## Ta3Ba4LiO12 (space group No. 160)
r2SCAN results
E_form: -3.21 eV atom⁻¹

## In4TaMoS4 (space group P-6m2)
rev-vdW-DF2 results
E_form: -0.63 eV atom⁻¹

## SnY2C (space group No. 194)
r2SCAN+rVV10 results
E_form: -0.69 eV atom⁻¹

## RuTc4B2 (space group No. 15)
r2SCAN results
E_form: -0.24 eV atom⁻¹

## CaMg2I3Br3 (space group P31m)
r2SCAN+rVV10 results
E_form: -1.64 eV atom⁻¹

## La3Pt4Ge16 (space group I4/mmm)
r2SCAN results
E_form: -0.46 eV atom⁻¹

## SnRe3Nb4 (space group No. 229)
r2SCAN results
E_form: -0.06 eV atom⁻¹

## D022-TiGa3 (space group I4/mmm)
r2SCAN+rVV10 results
E_form: -0.42 eV atom⁻¹